Computed values

At the DFT-PBE level, Sn5C3Ge2 (space group Imm2, No. 44) (remark: doubtful) shows a density of states within about 0.2 eV of the Fermi energy of 0.083 states/eV per atom.